crystal  case  functional  remark  result
CH₃C adsorbed on Al-terminated theta-CuAl₂(001)  -  RPBE//rev-vdW-DF2  the same calculation in rev-vdW-DF2 missed its lab check  formation energy (against CH4(g) and H2(g)) 1.96 eV
CHCHCHCHCO(ads) on Co(0001)  -  rev-vdW-DF2  this method missed its lab check  formation energy (against CH4(g), H2O(g) and H2(g)) 5.16 eV
Mo(CO)₅ on Si-terminated hexagonal MoSi₂(101̄1)  -  r²SCAN+rVV10//rev-vdW-DF2  the same calculation in rev-vdW-DF2 missed its lab check; the surface itself rearranges  formation energy (against Mo(s), CH4(g), H2O(g) and H2(g)) 9.10 eV
molecule of O₂ occupying an interstice in an amorphous oxide of In and Ga in the atomic ratio 1:2  void-adjacent site average, E_F = E_CBM, vs. O₂(g)  HSE06  a learned potential made the glass; not checked against measurements, and a related check on crystals missed; without dispersion  formation energy (charge 0) 1.53 eV; formation energy (charge -1) 0.56 eV; formation energy (charge -2) -0.07 eV
BHOC(CH3)(CHC(CH3)(O)) adsorbed on Rh(111)  -  r²SCAN+rVV10//rev-vdW-DF2  the same calculation in rev-vdW-DF2 missed its lab check; the slab's lower magnetic state isn't used  formation energy (against BH3(g), H2O(g), CH4(g) and H2(g)) 1.70 eV
interstitial H in amorphous In-Ga-Zn oxide (In:Ga:Zn = 2:2:1)  mean over sites, Fermi level at the conduction band minimum, against ½H2  HSE06 (relaxed in HSE06)  a learned potential made the glass; not checked against measurements; some of its traps are shallow in r2SCAN, and may ionise in a larger cell  formation energy (charge -1) 0.57 eV
CH₂CNC(ads) on Ir(111)  -  rev-vdW-DF2  this method missed its lab check  formation energy (against CH4(g), NH3(g) and H2(g)) 4.14 eV
F interstitial in amorphous In-Ga-Zn-O (In:Ga:Zn = 3:2:1)  fluoride site at q = -1, bond lengths F–Ga 1.91 Å and F–In 2.49 Å, E_F at the CBM, referenced to ½F₂  HSE06  a learned potential made the glass; not checked against measurements; one site in one model  formation energy (charge -1) -3.32 eV